TiNbPtAl3 (Amm2) | PET-OMat-S (machine-learned potential) (remark: without LO-TO splitting) | highest zone-center phonon: 357 cm⁻¹